Simulation summary

[DFT-r2SCAN] amorphous InGaZnO4, Ga atom (bonded to 5 O; 3.99 Å from the defect) at an O vacancy holding two H (charge 0; as two H on metals; the missing O was bonded to 1 Ga and 3 Zn; nearest metals Zn at 1.7 Å, Zn at 1.9 Å, Zn at 2.5 Å, Ga at 3.1 Å and In at 3.4 Å) (remark: such values missed their lab check; a learned potential made the glass): ⁷¹Ga quadrupolar coupling constant C_Q = 11.2 MHz, η_Q = 0.80
[DFT-r2SCAN] amorphous-phase Ga2O3, Ga atom (bonded to 4 O at 1.83 to 1.86 Å), melt-quench model no. 1, without defects (remark: such values missed their lab check; a learned potential made the glass): ⁷¹Ga quadrupolar coupling constant C_Q = -16.9 MHz, η_Q = 0.58
[LAK on r2SCAN geometries] amorphous oxide with a metal composition of In:Ga:Zn = 1:4:1, Ga atom (bonded to 4 O; 3.33 Å from the defect) at an O vacancy holding two H (charge +2; as one H on metal and a hydroxyl; the missing O was bonded to 1 In and 2 Ga; nearest metals Ga at 1.6 Å, Ga at 2.0 Å, In at 2.6 Å, Ga at 3.2 Å and Ga at 3.3 Å) (remark: such values missed their lab check; a learned potential made the glass): ⁷¹Ga quadrupolar coupling constant C_Q = 16.4 MHz